Computed values

- PtCuAl₄(100) (space group C2/m, monoclinic), 6.7 Å film: HSE06 calculated band-gap energy 0.00 eV
- NbNi₂(001) (space group I4/mmm, tetragonal), 3.9 Å film: HSEsol calculated band-gap energy 0.00 eV
- NbV₂Ir₅ (space group Amm2, orthorhombic): HSE06 calculated band-gap energy 0.00 eV
- MgHN(110) (space group Ama2, orthorhombic), 8.8 Å film: HISS calculated band-gap energy 3.94 eV